Simulation summary

[HSE06 hybrid DFT] BeCd3HgS5 in P1: average distance between Hg and its 4 nearest neighbours = 2.564 Å
[DFT-LDA] RhAgTe₄ in P2/m, Cd at the Ag position (Cd_Ag), 1 in 4 (remark: doubtful: it includes the strain energy of another functional's geometry): energy of substitution = -0.34 eV
[B3LYP] CaCu3Ge4O12 in Im-3: computed band gap = 3.70 eV
[HSE06 hybrid DFT] Hf3TiC2N2 in C2/m, neutral C vacancy (next to 6 Hf), 48-atom cell: density of states within about 0.4 eV of the Fermi energy = 0.214 states/eV per atom
[SevenNet-l3i5 (machine-learned potential)] Zn₂Lu₂AlGaSe₂Te₆ in P1: incompressibility = 27 GPa
[DFT-LDA] TaNb3Se8 in P-3m1: mean atomic volume = 20.3 A^3/atom
[sX-LDA] AcTlSe₂(112̄0) in R3̄m, 4.5 Å film: electron affinity = 2.64 eV
[WC] B2 ScZn(110), 11.7 Å film (remark: doubtful: it includes the strain energy of another functional's geometry): specific surface energy = 1.43 J/m2